Calculated properties

Formula; Space group; Case; Functional; Remark; Result
α-cristobalite SiO2(101) with 4.9 F per nm²; -; N atom (bonded to H and 2 C, and to Si of the surface) of intact adsorbed HNMe2, coverage 0.61 per nm²; r2SCAN ΔSCF on r2SCAN+rVV10 geometries; not checked against measurements; "core-level N 1s binding-energy shift (relative to N bonded to H and 2 C in gaseous HNMe2) 2.12 eV; initial-state part of the N 1s shift (relative to N bonded to H and 2 C in gaseous HNMe2) 3.21 eV; final-state (screening) part of the N 1s shift (relative to N bonded to H and 2 C in gaseous HNMe2) -1.09 eV"
β-Si3N4; P63/m; vacancy of N next to a vacancy of Si, charge -1, on the N site with 3 Si at 1.73 Å and the N site with 3 Si at 1.73 to 1.74 Å, atom: N with 1 N at 1.52 Å and 2 Si at 1.72 to 1.76 Å, part of the defect; PBEsol ΔSCF on r2SCAN geometries; such values missed their lab check; ΔEB(N 1s) relative to the perfect-crystal N site average 0.55 eV
monoclinic HfO2; P21/c; N(O)–V(O), charge +1, on the O site with 3 Hf at 2.04 to 2.14 Å and the O site with 4 Hf at 2.14 to 2.25 Å, atom: N with 4 Hf at 2.07 to 2.29 Å and 1 O at 2.64 Å, part of the defect; r2SCAN ΔSCF; such values missed their lab check; "N 1s core-level binding energy shift relative to substitutional N on the O site in charge state -1 0.95 eV; initial-state term of ΔEB(N 1s) (reference: N on the O site, defect charge -1) 1.01 eV; final-state contribution to the N 1s core-level shift relative to N on the O site in charge state -1 -0.06 eV"